Calculations on a rhombohedral Al1 Au1 S2(11$\bar{2}$0) slab (R$\bar{3}$m, no. 166) (12.3 Å film) with HSEsol yield a theoretical band-gap energy of 2.63 eV.
Calculations on a hexagonal Fe1 H3 Na1(11$\bar{2}$0) slab (P6$_3$/mmc, no. 194) (5.0 Å film) with PBEsol+SOC yield a theoretical band-gap energy of 0.00 eV.
Calculations on orthorhombic Ag1 S4 Y1 Zr1 (Imma, no. 74) with HSE06 hybrid DFT yield a theoretical band-gap energy of 1.52 eV.
Calculations on the (11-20) surface of Th2N2S (P-3m1) (4.0 Å film) with HISS+SOC yield a theoretical band-gap energy of 2.70 eV.
With HSE06 hybrid DFT, we obtain for an orthorhombic Cu1 Sr2(010) slab (Pnma, no. 62) (8.6 Å film) a theoretical band-gap energy of 0.00 eV.
Calculations on a tetragonal Ag1 La1 Mg1 Si2(100) slab (I$\bar{4}$m2, no. 119) (4.2 Å film) with DFT-LDA yield a theoretical band-gap energy of 0.00 eV.
With HSE06 hybrid DFT, we obtain for a trigonal Hf1 N2 Ta1(10$\bar{1}$0) slab (P$\bar{3}$m1, no. 164) (5.2 Å film) a theoretical band-gap energy of 0.00 eV.
Calculations on hexagonal Al1 Fe3 Y2 (P6$_3$/mmc, no. 194) with PBEsol+DMFT yield a theoretical band-gap energy of 0.00 eV.
Calculations on monoclinic Al2 As2 Ga3 In1 Sb4 (C2, no. 5) with HSE06 hybrid DFT yield a theoretical band-gap energy of 0.00 eV.
Calculations on SrRhCoSn2 (P4/nmm) with HSE06 hybrid DFT yield a theoretical band-gap energy of 0.00 eV.
Calculations on the (110) surface of Y2PtAg (P4/mmm) (9.9 Å film) with WC yield a theoretical band-gap energy of 0.00 eV.
Calculations on the (010) surface of NbVMo2B4 (Amm2) (6.3 Å film) with HSE06 hybrid DFT yield a theoretical band-gap energy of 0.00 eV.
With HSE06 hybrid DFT, we obtain for an orthorhombic Cu6 Pt5 Zn1(001) slab (Immm, no. 71) (5.7 Å film) a theoretical band-gap energy of 0.00 eV.
With GW (G₀W₀@r2SCAN), we obtain for tetragonal Al4 As2 P1 Sb1 (I$\bar{4}$, no. 82) a theoretical band-gap energy of 1.80 eV.
Calculations on a monoclinic Ag2 Ca8 Rh1(100) slab (C2/m, no. 12) (8.7 Å film) with HSE06 hybrid DFT yield a theoretical band-gap energy of 0.00 eV.
With DFT-LDA, we obtain for hexagonal Au3 La1 (P6$_3$/mmc, no. 194) a theoretical band-gap energy of 0.00 eV.